Simulation summary

An antimony dopant on a germanium site (next to 2 Ge and 2 Sn) in tetragonal Ge1 Sn1 (P-4m2) (1/16 substitution) was studied in AM05, where its ΔE<sub>sub</sub> equals 0.16 eV. A molybdenum dopant on a rhenium site (site 2 of 3) in monoclinic Cs4 Re6 Se13 (C2/c) (1/12 substitution) was studied in r²SCAN, where its ΔE<sub>sub</sub> equals -0.16 eV. Within WC, a phosphorus dopant on a sulfur site (site 5 of 5) in triclinic B2 S5 Sr2 (P1) (1/20 substitution) (remark: doubtful: it includes the strain energy of another functional's geometry) is found to have a ΔE<sub>sub</sub> of 2.96 eV. Within PET-OMat-S (machine-learned potential), a lanthanum dopant on a strontium site in tetragonal Al1 Sn3 Sr2 Zn4 (P-4m2) (1/8 substitution) is found to have a ΔE<sub>sub</sub> of -0.33 eV. Within r2SCAN+rVV10+SOC, Na substituting for Zr in HfZrAg (I4mm) (1 in 9) (remark: doubtful: it includes the strain energy of another functional's geometry) is found to have a ΔE<sub>sub</sub> of 2.22 eV. Within GAM, Si substituting for Ge in CdSnGeO4 (Pmc21) (1 in 4) (remark: doubtful: it includes the strain energy of another functional's geometry) is found to have a ΔE<sub>sub</sub> of -0.58 eV. Within MACE-MPA-0 (machine-learned potential), a platinum dopant on a gold site (site 4 of 7) in orthorhombic Au13 Cu3 (Amm2) (1/26 substitution) is found to have a ΔE<sub>sub</sub> of 0.05 eV. Within GGA-PBEsol, a vanadium dopant on a zinc site (4-fold site) in hexagonal Mo3 O8 Zn2 (P6<sub>3</sub>mc) (1/4 substitution) (remark: doubtful: a label or description may not fit the structure that was computed) is found to have a ΔE<sub>sub</sub> of -0.73 eV.